reduced-density amorphous InGaZnO4 (ρ = 4.75 g cm⁻³), O atom (bonded to 2 In, 1 Ga and 1 Zn; 2.59 Å from the defect) at an O vacancy (charge 0; the missing O was bonded to 3 In and 1 Ga; nearest metals In at 2.0 Å, Ga at 2.0 Å, In at 2.2 Å, In at 2.5 Å and Zn at 3.5 Å) | HSE06 on r2SCAN geometries (remark: such values missed their lab check; a learned potential made the glass) | ¹⁷O C_Q -2.16 MHz